{"compound": "non-crystalline HfO2 with 6.7 surface OH groups per square nanometer", "system": "reaction O-H* + Hf(NMe2)4 → O-Hf(NMe2)3* + HNMe2 (Hf(NMe2)4 = tetrakis(dimethylamido)hafnium) at a full inhibitor layer of CF3C2H4SH (bound by CF3C2H4SH + OH* → C3H4SF3* + H2O; 3.3 per nm²), 1.19 nm² cell", "method": "ωB97M-V//r2SCAN+rVV10", "remark": "not checked against measurements; one patch of a glass that a learned potential made", "reaction energy (from the separated reactants to the adsorbed products) [eV]": -0.80}
{"compound": "clean W(110)", "system": "reaction C6H9* + H2 → BuCCH + H* at a full inhibitor layer of 1-hexyne (bound by BuCCH → C6H9* + ½ H2; 5.4 per nm²), 1.48 nm² cell", "method": "rev-vdW-DF2//r2SCAN+rVV10", "remark": "r2SCAN+rVV10 missed its lab check on layers' densities and losses", "reaction energy (from the separated reactants to the adsorbed products) [eV]": -1.28, "reaction energy (from the separated reactants to the separated products) [eV]": 2.61, "reaction energy (from the separated reactants to the separated products, with the surface annealed) [eV]": 2.39, "desorption energy of the gaseous product [eV]": 3.89}
{"compound": "non-crystalline SiO2 with 4.1 surface OH groups per square nanometer", "system": "reaction O-H* + CCTBA → O-Co2(CO)6(C6H10·H)* (CCTBA = dicobalt hexacarbonyl tert-butylacetylene) at a full inhibitor layer of (dimethylamino)trimethylsilane (bound by SiMe3(NMe2) + H* → SiC3H9* + C2H7N; 2.8 per nm²), less one molecule per cell,, 1.45 nm² cell", "method": "HSE06-D3(BJ)//r2SCAN+rVV10", "remark": "not checked against measurements; one patch of a glass that a learned potential made; the slab has a lower form", "reaction energy (from the separated reactants to the adsorbed products) [eV]": 1.04}
{"compound": "bare Ru(0001)", "system": "reaction [C6H6N]* + HfCp2Me2 → Me* + [C6H6N]Hf(C5H5)2Me* (HfCp2Me2 = bis(cyclopentadienyl)dimethylhafnium) at a full inhibitor layer of aniline (bound by aniline → C6H6N* + ½ H2; 1.9 per nm²), 1.57 nm² cell", "method": "r2SCAN+rVV10", "remark": "not checked against measurements", "reaction energy (from the separated reactants to the adsorbed products) [eV]": -1.53}
{"compound": "bare TiN(100) slab", "system": "reaction RuO4 → RuO3* + O* at a full inhibitor layer of methanethiol (bound by MeSH → CH3S* + ½ H2; 6.2 per nm²), 1.78 nm² cell", "method": "rev-vdW-DF2//r2SCAN+rVV10", "remark": "not checked against measurements; includes a rearrangement of the surface", "reaction energy (from the separated reactants to the adsorbed products) [eV]": -4.08}
{"compound": "non-crystalline Si3N4 with areal densities of 4.3 F and 4.3 NH per square nanometre", "system": "reaction Ru(PhEt)(Et-chd) → Ru(PhEt)* + Et-chd (Ru(PhEt)(Et-chd) = (1-ethyl-1,4-cyclohexadiene)(ethylbenzene)ruthenium), 1.16 nm² cell", "method": "HSE06-D3(BJ)//r2SCAN+rVV10", "remark": "not checked against measurements; its edge-sharing tetrahedra may be unusually reactive; one patch of a glass that a learned potential made; the slab has a lower form", "reaction energy (from the separated reactants to the adsorbed products) [eV]": -0.35, "reaction energy (from the separated reactants to the separated products) [eV]": 0.19, "desorption energy of the gaseous product [eV]": 0.54}
{"compound": "amorphous Al2O3 with 7.2 OH per nm²", "system": "reaction MoCl5 → MoCl4* + Cl* at a full inhibitor layer of trimethoxy(phenyl)silane (bound by SiPh(OMe)3 + H* → SiC8H11O2* + CH4O; 1.8 per nm²), 1.11 nm² cell", "method": "r2SCAN+rVV10", "remark": "not checked against measurements; in the adsorbed product the ligand only bridges to the surface; one patch of a glass that a learned potential made; the slab has a lower form", "reaction energy (from the separated reactants to the adsorbed products) [eV]": -1.14}
{"compound": "Cu2O(100) with 5.6 bridging OH per nm² (a model of copper's native oxide), carrying the product of Ru(C6H6)(chd) → C12H13Ru* + H* (by C-H scission, and then H2O leaves to the gas, taking the surface's OH with it)", "system": "reaction Ru(chd)(C6H5)* + H2 → Ru(C6H5)(H2)* + chd (with the co-reactant's H-H bond parted), 1.43 nm² cell", "method": "r2SCAN+rVV10", "remark": "not checked against measurements; the precursor's own reaction is doubtful", "reaction energy (from the separated reactants to the adsorbed products) [eV]": 0.46, "reaction energy (from the separated reactants to the separated products) [eV]": 1.22, "desorption energy of the gaseous product [eV]": 0.76}
{"compound": "Si0.5Ge0.5(100)(2×1) at 1 ML H coverage (one H on each dimer atom)", "system": "reaction Ge-H* + Si3H8 → Ge-SiH2(SiH3)* + SiH4, 1.22 nm² cell", "method": "optB88-vdW//r2SCAN+rVV10", "remark": "not checked against measurements; one random arrangement of the alloy", "reaction energy (from the separated reactants to the adsorbed products) [eV]": -0.86, "reaction energy (from the separated reactants to the separated products) [eV]": -0.64, "desorption energy of the gaseous product [eV]": 0.22}
{"compound": "clean Cu(111)", "system": "reaction Hf(MeCp)2Me2 → Hf(MeCp)Me2* + MeCp* (Hf(MeCp)2Me2 = dimethylbis(methylcyclopentadienyl)hafnium), 1.48 nm² cell", "method": "rev-vdW-DF2//r2SCAN+rVV10", "remark": "not checked against measurements", "reaction energy (from the separated reactants to the adsorbed products, with the surface annealed) [eV]": -0.66}
{"compound": "(110) face of molybdenum with a half monolayer of atomic oxygen adsorbed in threefold hollow positions (2×1 periodicity)", "system": "reaction Ru(tmm)(CO)3 → RuC6H6O2* + CO* (Ru(tmm)(CO)3 = tricarbonyl(trimethylenemethane)ruthenium) at a full inhibitor layer of (dimethylamino)trimethylsilane (bound by SiMe3(NMe2) → SiC3H9* + C2H6N*; 1.1 per nm²), less one molecule per cell,, 1.82 nm² cell", "method": "optB88-vdW//r2SCAN+rVV10", "remark": "not checked against measurements", "reaction energy (from the separated reactants to the adsorbed products) [eV]": -0.58}
{"compound": "a-MoO3 surface (4.1 OH nm⁻²) representing the native oxide of molybdenum", "system": "reaction Mo(PhEt)2 → C16H19Mo* + H* (by C-H scission; Mo(PhEt)2 = bis(ethylbenzene)molybdenum), 1.46 nm² cell", "method": "optB88-vdW//r2SCAN+rVV10", "remark": "not checked against measurements; one patch of a glass that a learned potential made", "reaction energy (from the separated reactants to the adsorbed products) [eV]": -1.11}